Calculated properties

BaNi2Ge [R-3m] by PBEsol -> DOS within ~0.4 eV of EF 0.691 states/eV per atom
B2 RhIn, Pb substituting for Rh (PbRh), 1 in 16 by PBEsol -> substitution energy E_sub 3.30 eV
CaPt2Ga2 [P4/nmm], neutral Pt-on-Ca antisite, 30-atom cell, from the pure elements by HSE06 (remark: doubtful: it includes the strain energy of another functional's geometry) -> E_form 2.55 eV
Ta3NbMo2 [P4/mmm] by PET-OMat-S (machine-learned potential) -> cell volume per atom 17.3 Å³/atom